Computed values

A surface Ga atom (bonded to 5 O, and to Br of the adsorbate; 1.7 Å below the adsorbate-free surface's top heavy atom) beside reacted HBr (split into Br (on Ga) and H (on O)) on hydroxyl-terminated beta-Ga₂O₃ (010) surface carrying 5.8 OH/nm² at terminal sites and 5.8 OH/nm² at bridging sites (coverage = 0.73/nm2) was studied in HSE06 ΔSCF on r2SCAN+rVV10 geometries (remark: its lab check passed, but had no case like this; other products may be lower), where its core-level Ga 2p3/2 binding-energy shift (relative to the substrate's own line) equals 0.00 eV.

Within rev-vdW-DF2//r2SCAN+rVV10, the reaction GaCl(g) + H* → GaHCl* (insertion in a surface bond) at a surface In atom on H-covered InN(0001) (H on three top atoms in four, 1.30 nm² cell) (remark: not checked against measurements) is found to have an activation barrier (from the adsorbed state) of 1.32 eV, a transition-state energy (relative to the separated reactants) of -0.25 eV and a reverse barrier of 1.29 eV.